Crystal & Symmetry & Method & Remark & Result \\
\hline
LaYBi2 & P4/mmm & PET-OMat-S (machine-learned potential) & - & G_VRH 23.69 GPa; aggregate Young's modulus Y (VRH) 61.00 GPa; single-crystal elastic constant C11 78.77 GPa; single-crystal elastic constant C12 50.29 GPa; single-crystal elastic constant C13 14.20 GPa; single-crystal elastic constant C33 116.2 GPa \\
Ge3 La4 Se3 Y2 & #8 & PET-OMAD-S (machine-learned potential) & - & G_VRH 22.07 GPa; aggregate Young's modulus Y (VRH) 58.97 GPa; energy relative to the C2/m ordering -2.099 meV atom⁻¹; Poisson's ratio νH in the Hill approximation 0.336; polycrystalline longitudinal sound velocity 3.860 km s⁻¹; aggregate shear-wave velocity VS 1.918 km s⁻¹ \\
Br5 Cl1 Cs2 Hf1 & #107 & PET-MAD-S 1.6 (machine-learned potential) & - & G_VRH 6.17 GPa; aggregate Young's modulus Y (VRH) 15.71 GPa; single-crystal elastic constant C11 21.49 GPa; single-crystal elastic constant C12 4.90 GPa; single-crystal elastic constant C13 8.22 GPa; single-crystal elastic constant C33 18.32 GPa \\
Rb2KNaCu2Sb2 & Pm & PET-OMat-S (machine-learned potential) & - & G_VRH 4.83 GPa; aggregate Young's modulus Y (VRH) 12.96 GPa; Poisson's ratio νH in the Hill approximation 0.343; polycrystalline longitudinal sound velocity 2.321 km s⁻¹; aggregate shear-wave velocity VS 1.135 km s⁻¹; Debye temperature from elastic constants 117.8 K \\
Cd1 Cr2 O6 Sn1 & #146 & SevenNet-0 (machine-learned potential) & - & G_VRH 59.28 GPa; aggregate Young's modulus Y (VRH) 157.7 GPa; single-crystal elastic constant C11 262.3 GPa; single-crystal elastic constant C12 144.5 GPa; single-crystal elastic constant C13 105.6 GPa; single-crystal elastic constant C33 190.1 GPa \\
Hf1 N8 Si5 & #82 & GFN1-xTB (tight binding) & doubtful: the cell is unstable against strain in DFT & G_VRH 66.24 GPa; aggregate Young's modulus Y (VRH) 177.9 GPa; single-crystal elastic constant C11 252.6 GPa; single-crystal elastic constant C12 170.4 GPa; single-crystal elastic constant C13 152.8 GPa; single-crystal elastic constant C33 246.5 GPa \\
Ga2 S1 Te1 & #123 & MACE-MPA-0 (machine-learned potential) & - & G_VRH 25.90 GPa; aggregate Young's modulus Y (VRH) 67.20 GPa; single-crystal elastic constant C11 90.53 GPa; single-crystal elastic constant C12 43.51 GPa; single-crystal elastic constant C13 30.75 GPa; single-crystal elastic constant C33 106.2 GPa \\
Ge1 Mg3 O1 & #221 & PBEsol & - & G_VRH 60.71 GPa; aggregate Young's modulus Y (VRH) 145.3 GPa; single-crystal elastic constant C11 161.0 GPa; single-crystal elastic constant C12 39.43 GPa; single-crystal elastic constant C44 60.65 GPa; Poisson's ratio νH in the Hill approximation 0.197 \\